Computed values

AlSc₂In₃N₆ (space group P31m); PET-OMat-S (machine-learned potential); energy of formation: -0.76 eV per atom
NbTaLiNaO₆ (space group C2); WC (remark: doubtful: it includes the strain energy of another functional's geometry); energy of formation: -2.61 eV per atom
barium zirconium sulfide (BaZrS₃) (space group P6₃/mmc); rev-vdW-DF2 (remark: doubtful: it includes the strain energy of another functional's geometry); energy of formation: -1.95 eV per atom
ZnSrF₄ (space group Cmc2₁); r2SCAN+rVV10; energy of formation: -3.44 eV per atom
TiY₂SiO₇ (space group Cm); DFT (PBEsol); energy of formation: -3.38 eV per atom
lanthanum oxide (La₂O₃) (space group P6/mmm); DFT (PBEsol); energy of formation: -3.24 eV per atom [measured: La2O3 (A-type hexagonal, P-3m1): formation enthalpy = -1793.7 kJ/mol]
Ba3TaPb2O9 (space group P4/mmm); DFT (PBEsol) (remark: doubtful: it includes the strain energy of another functional's geometry); energy of formation: -2.23 eV per atom
Sn₃S₂Se (space group P-3m1); DFT-LDA; energy of formation: -0.49 eV per atom